First-principles data

Crystal, Space group, Case, Functional, Remark, Ionization potential [eV]
CsYbS2, R-3m, "(11-20) surface, 4.0 Å film", PBEsol, 4f levels left out, 5.12
MgSn4ZnO6, -, sheet, r2SCAN, doubtful, 5.32
BeTe2Zn, "Pna21, orthorhombic", "(010) surface, 8.2 Å film", rSCAN, -, 5.74
HfSTe, "P3m1, trigonal", "atomically thin sheet, 2 layers", r²SCAN+D3(BJ), -, 4.80
ordered Cd0.4Zn0.6Se0.4Te0.6, "Cm, monoclinic", "(010) surface, 4.3 Å film", N12-SX, -, 5.84
Ga3Al2NP4, Cm, "(010) surface, 5.6 Å film", LDA, -, 5.72
SrInN, P4/nmm, "(100) surface, 3.8 Å film", r²SCAN+D3(BJ)-ATM, -, 2.81
HRbS, "P21/m, monoclinic", "(010) surface, 20.2 Å film", HSE12s, -, 5.38
IrLaO6Sb, "P312, trigonal", "(11-20) surface, 5.3 Å film", PBEsol, -, 5.61
MoS5SeTa2, -, "V_Ta^{×} defect in a sheet, 36-atom cell", HSE06, doubtful, 6.18
AsBa2MgSb, -, "(100) slab, about 10 Å thick (on the ordered crystal's own axes), with Sr for the outermost Ba", vdW-DF3-opt2, -, 3.87
Cs2NiCl5, I4mm, "(100) surface, 7.2 Å film", HSE06, -, 7.40
PbCd3Se2Te2, Amm2, "(010) surface, 5.0 Å film", r2SCAN, -, 5.32
ordered GaSe0.5S0.5, "R3m, rhombohedral", "atomically thin sheet, 3 layers", vdW-DF-C09, doubtful, 5.30
InScTe3, "Cmc21, orthorhombic", "atomically thin sheet, 2 layers", rVV10, -, 5.25
ZrS2I2, C2/m, "sheet, 4 layers", rVV10, -, 6.06